[HSE] cubic ordered Mg0.25Zn0.75Se (P-43m), Ba_Zn center, atomically ordered alloy: shortest Ba–Se bond length, q = +1 = 2.95 Å, Ba displacement from the ideal lattice site, charge state +1 = 0.75 Å, shortest Ba–Se bond length, q = 0 = 2.98 Å, Ba displacement from the ideal lattice site, charge state 0 = 0.10 Å